{"compound": "Cu2SnSSe2", "space_group": "Cmc21", "method": "MACE-MPA-0 (machine-learned potential)", "VRH shear modulus G [GPa]": 18.74, "Hill Young's modulus EH [GPa]": 50.32, "polycrystalline Poisson's ratio ν (Hill average)": 0.343, "speed of sound (longitudinal, polycrystalline) [km s⁻¹]": 3.845, "polycrystalline transverse sound velocity [km s⁻¹]": 1.881, "elastic Debye temperature θD [K]": 221.9}
{"compound": "In3Ga3Sb2AsP3", "space_group": "Cm", "method": "PET-MAD-S 1.6 (machine-learned potential)", "VRH shear modulus G [GPa]": 31.73, "Hill Young's modulus EH [GPa]": 80.58, "largest normal-mode wavenumber at the simulation cell's Brillouin-zone center [cm^-1]": 333.8, "formation energy referenced to the Cm phases of In3Ga3Sb2P4 and In3Ga3Sb2As4 [meV/atom]": 0.350, "polycrystalline Poisson's ratio ν (Hill average)": 0.270, "calculated Vickers hardness (empirical relation) [GPa]": 4.791}
{"compound": "TiZrCu2", "space_group": "P4mm", "method": "MACE-MPA-0 (machine-learned potential)", "VRH shear modulus G [GPa]": 49.39, "Hill Young's modulus EH [GPa]": 130.1, "elastic constant C11 [GPa]": 154.7, "elastic constant C12 [GPa]": 99.99, "elastic constant C13 [GPa]": 98.92, "elastic constant C33 [GPa]": 161.7}
{"compound": "ZnPbTe2", "space_group": "#156", "method": "rVV10", "VRH shear modulus G [GPa]": 10.22, "Hill Young's modulus EH [GPa]": 26.89, "elastic constant C11 [GPa]": 53.99, "elastic constant C12 [GPa]": 22.78, "elastic constant C13 [GPa]": 13.22, "elastic constant C33 [GPa]": 28.48}
{"compound": "Hg2GeTe4", "space_group": "#121", "method": "rev-vdW-DF2", "VRH shear modulus G [GPa]": 10.46, "Hill Young's modulus EH [GPa]": 27.50, "elastic constant C11 [GPa]": 37.02, "elastic constant C12 [GPa]": 14.41, "elastic constant C13 [GPa]": 22.07}
{"compound": "TiPt2S5Se", "space_group": "P3m1", "method": "rVV10", "VRH shear modulus G [GPa]": 29.27, "Hill Young's modulus EH [GPa]": 72.73, "elastic constant C11 [GPa]": 157.8, "elastic constant C12 [GPa]": 47.23, "elastic constant C13 [GPa]": 24.76, "elastic constant C33 [GPa]": 34.83}
{"compound": "MgCaCs2F6", "space_group": "#225", "method": "PET-MAD-S 1.6 (machine-learned potential)", "VRH shear modulus G [GPa]": 37.03, "Hill Young's modulus EH [GPa]": 93.15, "elastic constant C11 [GPa]": 112.8, "elastic constant C12 [GPa]": 39.68, "elastic constant C44 [GPa]": 37.35, "polycrystalline Poisson's ratio ν (Hill average)": 0.258}
{"compound": "ScAsO4", "space_group": "#88", "method": "DFT (PBEsol)", "VRH shear modulus G [GPa]": 77.08, "Hill Young's modulus EH [GPa]": 201.5, "elastic constant C11 [GPa]": 334.4, "elastic constant C12 [GPa]": 142.8, "elastic constant C13 [GPa]": 103.0, "elastic constant C33 [GPa]": 235.1}
{"compound": "In2CaO4", "space_group": "#227", "method": "DFT (PBEsol)", "VRH shear modulus G [GPa]": 39.12, "Hill Young's modulus EH [GPa]": 106.8, "elastic constant C11 [GPa]": 160.3, "elastic constant C12 [GPa]": 116.7, "elastic constant C44 [GPa]": 57.84}
{"compound": "MgGeN2", "space_group": "R-3m", "method": "PET-MAD-S 1.6 (machine-learned potential)", "remark": "doubtful: the cell is unstable against strain in DFT", "VRH shear modulus G [GPa]": 26.55, "Hill Young's modulus EH [GPa]": 72.43, "elastic constant C11 [GPa]": 138.3, "elastic constant C12 [GPa]": 39.85, "elastic constant C13 [GPa]": 33.10, "elastic constant C33 [GPa]": 378.3}
{"compound": "SnInMg6", "space_group": "#187", "method": "MACE-MPA-0 (machine-learned potential)", "VRH shear modulus G [GPa]": 15.30, "Hill Young's modulus EH [GPa]": 40.71, "elastic constant C11 [GPa]": 61.07, "elastic constant C12 [GPa]": 30.30, "elastic constant C13 [GPa]": 28.17, "elastic constant C33 [GPa]": 64.09}
{"compound": "Zr5GeTa2C2", "space_group": "I4/mmm", "method": "PET-MAD-S 1.6 (machine-learned potential)", "VRH shear modulus G [GPa]": 64.89, "Hill Young's modulus EH [GPa]": 168.9, "largest normal-mode wavenumber at the simulation cell's Brillouin-zone center [cm^-1]": 673.8, "polycrystalline Poisson's ratio ν (Hill average)": 0.301, "speed of sound (longitudinal, polycrystalline) [km s⁻¹]": 5.160, "polycrystalline transverse sound velocity [km s⁻¹]": 2.752}
{"compound": "PtNiTe10", "space_group": "#12", "method": "PET-OMat-S (machine-learned potential)", "VRH shear modulus G [GPa]": 16.52, "Hill Young's modulus EH [GPa]": 40.77, "largest normal-mode wavenumber at the simulation cell's Brillouin-zone center [cm^-1]": 212.8, "formation energy referenced to the P2/m phases of PtTe5 and NiTe5 [meV/atom]": 1.759, "polycrystalline Poisson's ratio ν (Hill average)": 0.234, "speed of sound (longitudinal, polycrystalline) [km s⁻¹]": 2.583}
{"compound": "In3Hg2Au3Te8", "space_group": "#81", "method": "SevenNet-l3i5 (machine-learned potential)", "VRH shear modulus G [GPa]": 11.18, "Hill Young's modulus EH [GPa]": 30.59, "elastic constant C11 [GPa]": 47.01, "elastic constant C12 [GPa]": 33.95, "elastic constant C13 [GPa]": 34.64, "elastic constant C33 [GPa]": 48.99}
{"compound": "Co2Ba2OSe2F2", "space_group": "#139", "method": "SevenNet-l3i5 (machine-learned potential)", "VRH shear modulus G [GPa]": 24.83, "Hill Young's modulus EH [GPa]": 66.65, "elastic constant C11 [GPa]": 131.6, "elastic constant C12 [GPa]": 65.69, "elastic constant C13 [GPa]": 44.09, "elastic constant C33 [GPa]": 85.63}
{"compound": "Y2Se3", "space_group": "R-3c", "method": "PET-MAD-S 1.6 (machine-learned potential)", "VRH shear modulus G [GPa]": 21.75, "Hill Young's modulus EH [GPa]": 58.31, "elastic constant C11 [GPa]": 89.89, "elastic constant C12 [GPa]": 49.83, "elastic constant C13 [GPa]": 46.93, "elastic constant C33 [GPa]": 82.81}
{"compound": "Sr4AsSe2I", "space_group": "#10", "method": "PET-OMat-S+D3(BJ) (machine-learned potential)", "VRH shear modulus G [GPa]": 23.44, "Hill Young's modulus EH [GPa]": 58.43, "largest normal-mode wavenumber at the simulation cell's Brillouin-zone center [cm^-1]": 168.8, "polycrystalline Poisson's ratio ν (Hill average)": 0.246, "speed of sound (longitudinal, polycrystalline) [km s⁻¹]": 3.892, "polycrystalline transverse sound velocity [km s⁻¹]": 2.259}
{"compound": "RbLiCdS2", "space_group": "I-4m2", "method": "PET-MAD-S 1.6+D3(BJ) (machine-learned potential)", "VRH shear modulus G [GPa]": 15.67, "Hill Young's modulus EH [GPa]": 39.75, "elastic constant C11 [GPa]": 67.08, "elastic constant C12 [GPa]": 9.32, "elastic constant C13 [GPa]": 15.05, "elastic constant C33 [GPa]": 46.51}
{"compound": "La2O2Te", "space_group": "#164", "method": "MACE-MPA-0 (machine-learned potential)", "VRH shear modulus G [GPa]": 36.59, "Hill Young's modulus EH [GPa]": 93.53, "elastic constant C11 [GPa]": 109.8, "elastic constant C12 [GPa]": 47.66, "elastic constant C13 [GPa]": 49.39, "elastic constant C33 [GPa]": 120.7}
{"compound": "ordered TaW0.5Mo0.5P2", "space_group": "#187", "method": "SevenNet-l3i5 (machine-learned potential)", "VRH shear modulus G [GPa]": 104.7, "Hill Young's modulus EH [GPa]": 275.3, "elastic constant C11 [GPa]": 315.3, "elastic constant C12 [GPa]": 162.0, "elastic constant C13 [GPa]": 215.8, "elastic constant C33 [GPa]": 513.2}
{"compound": "RhRuZrSc", "space_group": "#99", "method": "MACE-MPA-0 (machine-learned potential)", "VRH shear modulus G [GPa]": 65.57, "Hill Young's modulus EH [GPa]": 172.2, "elastic constant C11 [GPa]": 268.8, "elastic constant C12 [GPa]": 96.06, "elastic constant C13 [GPa]": 95.43, "elastic constant C33 [GPa]": 268.0}
{"compound": "ordered Cd0.25Hg0.5Zn0.25Te", "space_group": "#38", "method": "Stillinger-Weber (force field)", "VRH shear modulus G [GPa]": 17.37, "Hill Young's modulus EH [GPa]": 46.20, "polycrystalline Poisson's ratio ν (Hill average)": 0.330, "speed of sound (longitudinal, polycrystalline) [km s⁻¹]": 3.128, "polycrystalline transverse sound velocity [km s⁻¹]": 1.577, "elastic Debye temperature θD [K]": 165.2}
{"compound": "CuAu2Pt3", "space_group": "#164", "method": "EAM (force field)", "VRH shear modulus G [GPa]": 40.13, "Hill Young's modulus EH [GPa]": 113.0, "elastic constant C11 [GPa]": 305.8, "elastic constant C12 [GPa]": 196.0, "elastic constant C13 [GPa]": 168.2, "elastic constant C33 [GPa]": 218.4}
{"compound": "Al2Se2Te", "space_group": "#71", "method": "DFT (PBEsol)", "VRH shear modulus G [GPa]": 30.13, "Hill Young's modulus EH [GPa]": 75.41, "polycrystalline Poisson's ratio ν (Hill average)": 0.251, "speed of sound (longitudinal, polycrystalline) [km s⁻¹]": 4.353, "polycrystalline transverse sound velocity [km s⁻¹]": 2.509, "elastic Debye temperature θD [K]": 289.4}